{"formula": "amorphous InGaZnO4 with 6.9 OH groups/nm²", "case": "Zr atom (in C11H24N3Zr; bonded to 3 N and 5 C, and to O of the surface) of reacted ZrCp(NMe2)3 (turned into C11H24N3Zr (with H from the slab, on Ga and O)), coverage 0.86 per nm²", "xc": "r2SCAN+rVV10", "remark": "one small patch, and a learned potential made the glass; the surface is metastable, as it has a lower form; other products may be lower", "minimum bond distance r_min(Zr–N) [angstrom]": 2.09, "longest Zr–N bond length [angstrom]": 2.33, "minimum bond distance r_min(Zr–C) [angstrom]": 2.50, "longest Zr–C bond length [angstrom]": 2.52, "adsorbate–substrate bond distance d(Zr–O) [angstrom]": 2.12, "z coordinate relative to the highest non-hydrogen atom of the slab without adsorbate [angstrom]": 1.5}
{"formula": "TaAl3", "sg": "No. 139", "case": "0.2 at.% excess Al, D022 structure", "xc": "r2SCAN + dilute-defect thermodynamics", "remark": "this method missed its lab check on diffusion in compounds", "effective activation energy of Al vacancy diffusion along the c axis at 300 °C (formation + migration) [eV]": 3.52, "Q_eff ∥ c (300 °C, Al antisite-vacancy pair, formation + migration) [eV]": 6.27, "Q_eff ∥ c (300 °C, Ta antisite-vacancy pair, formation + migration) [eV]": 7.02, "effective diffusion activation energy, interstitial Al, c direction, 300 °C, including formation and migration contributions [eV]": 5.43, "effective diffusion activation energy, interstitial Ta, c direction, 300 °C, including formation and migration contributions [eV]": 9.37}
{"formula": "amorphous Ta2O5 with 4.7 OH/nm²", "case": "reaction HfCp(OMe)3 → HfC8H14O3(H)* (in which the surface's O-H bond parts, with what it took from the surface in brackets; HfCp(OMe)3 = (cyclopentadienyl)trimethoxohafnium), 1.27 nm² cell", "xc": "HSE06-D3(BJ)//r2SCAN+rVV10", "remark": "not checked against measurements; one patch of a glass that a learned potential made; the slab has a lower form", "reaction energy from the separated reactants to the adsorbed products [eV]": -2.48}
{"formula": "bare Cu(111)", "case": "C atom (in C5H5Mg; bonded to H, 2 C and Mg; one of 5 alike) of reacted MgCp2 (split into C5H5Mg (on Cu) and C5H5 (on Cu)), coverage 1.14 per nm²", "xc": "r2SCAN ΔSCF on r2SCAN+rVV10 geometries", "remark": "not checked against measurements; other products may be lower", "initial-state part of the C 1s shift (relative to C bonded to H, 2 C and Mg in gaseous MgCp2, after adding the adsorbate-free surface's work function) [eV]": 0.92}
{"formula": "β-Si3N4(0001), surface coverage 6.0 NH2 nm⁻² and 6.0 NH nm⁻²", "case": "reaction N-H* + SiCl4 → N-SiCl3* + HCl (first ligand exchange), 1.50 nm² cell", "xc": "r2SCAN+rVV10", "remark": "this method missed its lab check on barriers; a lower path may exist", "activation energy from the adsorbed state [eV]": 0.19, "ΔE‡ measured from the infinitely separated reactants [eV]": -0.24, "reverse activation energy from an intermediate [eV]": 0.10, "energetic span δE, max(E_j − E_i) with state j after state i, desorption included [eV]": 0.19}
{"formula": "amorphous In-Ga-Zn oxide (In:Ga:Zn = 1:3:6)", "case": "O atom (of those within 4 Å) whose 1s level changes most at an O vacancy (charge 0)", "xc": "HSE06 ΔSCF on r2SCAN geometries", "remark": "not checked against measurements; a learned potential made the glass; some sites may ionize in a larger cell; some sites include a lasting rearrangement of the glass", "site-averaged O 1s CLS (17 sites, site BE minus mean O BE in the defect-free film) [eV]": -0.03, "ΔBE(O 1s) relative to the O mean in the defect-free film (min of 17 sites) [eV]": -0.76, "highest O 1s core-level shift among 17 sites, relative to the mean O 1s binding energy of the defect-free film [eV]": 1.32, "O 1s XPS BE shift variability between sites (1 SD, n = 17) [eV]": 0.51, "mean O 1s binding-energy shift of the 3 sites coordinated by 2 Ga and 1 Zn, referenced to the mean for O in the defect-free film [eV]": 0.08, "mean O 1s binding-energy shift of the 6 sites coordinated by 1 Ga and 3 Zn, referenced to the mean for O in the defect-free film [eV]": 0.15}
{"formula": "the gas-phase ion-pair formation e⁻ + GaMe(NH2)2 → GaMe(NH2)⁺ + NH2⁻ + e⁻", "xc": "B2GP-PLYP-D3(BJ)//ωB97X-D3(BJ)", "remark": "not checked against measurements", "thermochemical threshold E_th(0 K) [eV]": 9.46}
{"formula": "bare Ru(0001)", "case": "reaction Hf(NMe2)4 → Hf(NMe2)3* + NMe2* (Hf(NMe2)4 = tetrakis(dimethylamido)hafnium) at a full inhibitor layer of C6H6 (bound by C6H6 → C6H6*; 2.5 per nm²), less one molecule per cell,, 1.57 nm² cell, gas at 10 Pa", "xc": "transition-state theory on optB88-vdW//r2SCAN+rVV10", "remark": "not checked against measurements; the inhibitors move aside, over an unknown barrier; with estimated vibrations", "lg(k/s⁻¹) for the reaction starting from the adsorbed state, 250 °C": 8.5}
{"formula": "clean tungsten (110) surface", "case": "reaction HfI4 → HfI3* + I* at a full inhibitor layer of butylphosphonic acid (bound by BuPO3H2 → PC4H10O3* + ½ H2; 5.4 per nm²), less one molecule per cell,, 1.48 nm² cell, gas at 10 Pa", "xc": "transition-state theory on optB88-vdW//r2SCAN+rVV10", "remark": "not checked against measurements; from a constrained structure, not a true saddle; the inhibitors move aside, over an unknown barrier; the product can fall back, so it assumes a further step that takes 1 s; the reference layer relaxed to a lower form; the top may be a constrained point on the way into the layer; with estimated vibrations", "log10(r_net / s⁻¹) per site at 150 °C, competing reactions neglected": -20.4, "log10(r_net / s⁻¹) per site at 250 °C, competing reactions neglected": -19.3, "log10(r_net / s⁻¹) per site at 350 °C, competing reactions neglected": -18.5}
{"formula": "TiSi2", "sg": "No. 70", "case": "(1 1 1) facet, C54 structure, axes b < a < c, 18.6 Å slab, relaxed in the 1×1 cell, cut between atomic planes 0.28 Å apart, with Si outermost on both sides, for the outermost Si atom", "xc": "r2SCAN", "vertical shift from the bulk lattice site (positive towards the vacuum) [angstrom]": -0.31, "lateral atomic relaxation from the bulk-truncated position [angstrom]": 1.02, "Bader charge [e]": -0.47, "d_min(Si-Si) [angstrom]": 2.354}
{"formula": "reaction Ti(CH2)* → Ti* + CH2* on N/Ti-terminated TiN(100)", "xc": "optB88-vdW//rev-vdW-DF2", "remark": "this method puts whole depositions too far uphill", "reaction energy at infinite separation of the adsorbed species [eV]": 1.68}
{"formula": "Mo", "sg": "Im-3m", "case": "O trapped at a vacancy, O next to 5 Mo", "xc": "r2SCAN", "q_Bader(O) [e]": -1.19, "O Bader volume [Å3]": 9.5}
{"formula": "tetragonal (P42/nmc) Hf0.5Zr0.5O2 co-doped with Y on 6.25% and Ga on 6.25% of the cation sites, with compensating vacancies on 3.12% of the O sites", "case": "stress-free, one quasi-random Hf14Zr14Y2Ga2O62 cell", "xc": "r2SCAN+rVV10", "remark": "the tetragonal cell is distorted, and is tetragonal only on average", "effective coordination of Y atoms": 7.8, "average bond distance of Y to its bonded neighbors [angstrom]": 2.318, "effective coordination of Hf atoms": 6.7, "average bond distance of Hf to its bonded neighbors [angstrom]": 2.131, "effective coordination of Zr atoms": 6.4, "average bond distance of Zr to its bonded neighbors [angstrom]": 2.141}
{"formula": "dissociation step *cyclo[C(CH2CH3)(SiCl2)CHCHCHCH] → *EtC5H4 + *SiCl2 on Ni2Si(100) (δ phase, Ni-terminated, axes b < a < c)", "xc": "rev-vdW-DF2", "remark": "not checked against measurements", "reaction energy at infinite separation of the adsorbed species [eV]": -0.12}
{"formula": "AlMe3 adsorbed on Ge(100)-(2×1), with one SH and one H on each dimer, and every SH on the same side of the row", "case": "coverage 0.78 per nm², reacted: split into AlC2H7S (with SH from the surface, unbound) and CH3 (on Ge), 1 Al-C bond opened", "xc": "ωB97M-V//r2SCAN+rVV10", "remark": "not checked against measurements; counts from the monomer, though the vapour can be largely dimers; other products may be lower", "adsorption energy of the reacted state relative to the gas-phase molecule (negative if exothermic) [eV]": -1.05}
{"formula": "Hf0.5Zr0.5O2 (polar orthorhombic Pca2₁) doped with Ga on 6.25% of the cation sublattice and charge-balanced by vacancies on 1.56% of O sites", "case": "(111) film at 0% biaxial strain, one quasi-random Hf15Zr15Ga2O63 cell, uniform polarization reversal through the tetragonal structure", "xc": "r2SCAN+rVV10", "remark": "the tetragonal structure is distorted", "average relative displacement of anions and cations on polarization reversal [angstrom]": 0.482, "path-averaged Z* per anion [e]": -1.96}